First-principles data

Within r2SCAN ΔSCF, an O atom (neighbours Ga at 1.82 Å (which has 4 O), Zn at 1.98 Å (5 O), In at 2.08 Å (5 O)) in low-density a-InGaZnO4 (ρ = 5.24 g/cm³) (pristine structure from quench run 7) (remark: not checked against measurements; a learned potential made the glass) is found to have a core-level O 1s binding-energy shift (relative to its element's mean in the defect-free film) of -0.39 eV.